r²SCAN predicts that Pb2ThO4 (R-3m) has a formation energy of -2.44 eV atom⁻¹.

LDA predicts that B2 Ni1 (Pmmn, no. 59) has a formation energy of -0.02 eV atom⁻¹.

r2SCAN+rVV10 predicts that Be1 Mg1 Te2 (Pna2<sub>1</sub>, no. 33) has a formation energy of -0.71 eV atom⁻¹.

r2SCANh gives Ag16 Cd8 Ge7 Pb1 S32 (P1, no. 1) a formation energy of -0.46 eV atom⁻¹.

r2SCAN+rVV10 predicts that Mn4Cr6Si2Te15 (P31m) has a formation energy of -0.35 eV atom⁻¹.

r²SCAN gives Co1 Ge1 O6 Te1 (P312, no. 149) a formation energy of -1.33 eV atom⁻¹.

r²SCAN predicts that Hf8 N16 Sc7 Sr1 (R-3m, no. 166) has a formation energy of -2.01 eV atom⁻¹.

r²SCAN gives Cu2Mg10Zn13Te24 (Pm) a formation energy of -0.71 eV atom⁻¹.

r2SCAN+D4 predicts that O12 S1 Te3 (P-1, no. 2) has a formation energy of -1.02 eV atom⁻¹.

r2SCAN+rVV10 predicts that Ca1 Ga1 Ge1 O6 Y1 (Pm, no. 6) has a formation energy of -2.82 eV atom⁻¹.

r2SCAN+rVV10 predicts that ordered WSe<sub>0.5</sub>S<sub>1.5</sub> (Cmce, no. 64) has a formation energy of -0.84 eV atom⁻¹.

r2SCAN+U predicts that O4 Si1 V1 (Cmcm, no. 63) has a formation energy of -2.69 eV atom⁻¹.

r2SCAN+rVV10 gives As19 Cs8 Ga27 (R3, no. 146) a formation energy of -0.43 eV atom⁻¹.

r²SCAN gives Bi8Sc7Ir(BO3)16 (R-3) a formation energy of -2.52 eV atom⁻¹.

r2SCAN+rVV10 predicts that K3 Te8 Y4 (C2/m, no. 12) has a formation energy of -1.56 eV atom⁻¹.

r²SCAN gives As2 La1 Ni2 (Pnma, no. 62) a formation energy of -0.94 eV atom⁻¹.

r²SCAN predicts that Lu3 Pd4 Zr4 (I4/mmm, no. 139) has a formation energy of -0.58 eV atom⁻¹.

r²SCAN predicts that WMn2B4 (Immm) has a formation energy of -0.39 eV atom⁻¹.

r²SCAN predicts that O6 Sn1 Te2 (Pa-3, no. 205) has a formation energy of -1.32 eV atom⁻¹.

r2SCAN+rVV10 gives CaEu2As4 (Fdd2) a formation energy of -1.19 eV atom⁻¹.

r²SCAN predicts that Co11 In1 Ni2 (P4/nmm, no. 129) has a formation energy of 0.03 eV atom⁻¹.

r²SCAN gives LaY2CoNiZnSi5S (Pmmn) a formation energy of -0.93 eV atom⁻¹.

r²SCAN predicts that kesterite Cu2ZnSiS4 (I-4) has a formation energy of -0.68 eV atom⁻¹.

r2SCAN+rVV10 gives ordered Sn<sub>0.25</sub>Ge<sub>0.75</sub>Se<sub>2</sub>O<sub>6</sub> (R-3, no. 148) a formation energy of -1.18 eV atom⁻¹.

HSE gives Cu2 Rh1 S4 Si1 (I-42m, no. 121) a formation energy of -0.47 eV atom⁻¹.

r²SCAN predicts that Cu1 P3 Si4 (Cm, no. 8) has a formation energy of -0.15 eV atom⁻¹.

r2SCANh predicts that YInO3 (Pnma) has a formation energy of -2.83 eV atom⁻¹.

r²SCAN predicts that Pd15 S2 (R-3, no. 148) has a formation energy of -0.11 eV atom⁻¹.

r²SCAN predicts that Bi2 Mg1 O4 (P4/ncc, no. 130) has a formation energy of -1.63 eV atom⁻¹.

r2SCAN+rVV10 predicts that Al1 As2 Cs2 Na1 (Ibam, no. 72) has a formation energy of -0.75 eV atom⁻¹.

r²SCAN gives Co1 Ge1 Ti1 (P4/nmm, no. 129) a formation energy of -0.53 eV atom⁻¹.

r2SCAN+rVV10 predicts that La1 Nb1 O4 (I4<sub>1</sub>/amd, no. 141) has a formation energy of -3.37 eV atom⁻¹.